First-principles data

GW (G0W0@PBEsol) predicts that Mg2Ti2Ir2InAl in P-4m2, no. 115 (biaxially strained by -0.5% in the (001) plane) has a computed minimum direct energy gap of 1.303 eV and a median optical excitation energy of 2.929 eV.
DFT (r2SCAN) predicts that ordered Ta1.5Nb0.5O5 in Cm, no. 8 (biaxially strained by -0.8% in the (001) plane) has a computed minimum direct energy gap of 2.571 eV.
DFT (r2SCAN) gives CoCu in R-3m, no. 166 (P = 10 GPa) an electronic DOS in a window of about ±0.2 eV centered on the Fermi energy of 0.528 states/eV per atom, an average Fermi velocity of 5.323 10⁵ m/s, a spin polarization P close to the Fermi level of -49.44 % and a maximum site-projected spin moment of 1.829 μB.
hybrid DFT (HSE06) predicts that SnSeTe in I2_12_12_1, no. 24 (fixed GeSeTe cell) has a computed E_g of 1.28 eV.
DFT (r2SCAN) predicts that ZrCu2Si in P6_3/mmc, no. 194 has a reflectivity R(λ = 589 nm) of 55.54 %, a real part of the complex refractive index at 589 nm of 4.428, an imaginary refractive index (589 nm) of 3.221, a real part of the complex refractive index at 193 nm of 1.762 and an imaginary refractive index (193 nm) of 2.352.
DFT (r2SCAN) gives Cd3Zn2STe4 in Cm, no. 8 a cell volume per atom of 30.3 A^3/atom.
PBEsol+D3 predicts that Sr2Au2PAs in P-6m2 has a lowest optical-branch frequency at the BZ center (negative for an imaginary mode) of 44.78 cm^-1.
SCAN gives Ti4InAs3 in P63/mmc an electronic DOS in a window of about ±0.4 eV centered on the Fermi energy of 0.649 states/eV per atom.
DFT (PBEsol) predicts that IrPt2Cu3 in Pmmm, no. 47 (fixed CoPt2Cu3 cell) has an electronic DOS in a window of about ±0.2 eV centered on the Fermi energy of 0.706 states/eV per atom, a VRH shear modulus G of 85.84 GPa, a Young's modulus E in the Hill approximation of 235.2 GPa, a ν_VRH of 0.370, a polycrystalline longitudinal sound velocity of 4.944 km/s and a transverse wave speed c_T in a polycrystalline solid of 2.245 km/s.
DFT (r2SCAN) gives K2NbRuO6 in Fm-3m, no. 225 a K_0 of 193 GPa.
HSE06+D3 gives C20H20S2 in P-1, no. 2 (P = 0.5 GPa) (remark: doubtful) a m_h* (harmonic average over directions) of 3.097 m_0.
DFT (PBEsol) gives CsAgCdS2 in I-4m2 a K_0 of 32 GPa.
DFT (r2SCAN) predicts that ordered Ge1.25Si1.75C in Pm, no. 6 (P = 10 GPa) has an electronic DOS in a window of about ±0.4 eV centered on the Fermi energy of 0.090 states/eV per atom.
hybrid DFT (HSE06) gives Hf2Ti2Cd2AlGa in Pmm2 a cell volume per atom of 18.4 A^3/atom.
MACE-MPA-0 (machine-learned potential) gives InBPAs in Pmn2_1, no. 31 a K_0 of 64 GPa.
hybrid DFT (HSE06) gives Sc5GaN6 in C2/m (+3% biaxial strain in the (001) plane) (remark: doubtful) a CBM effective mass of 0.33 m_0.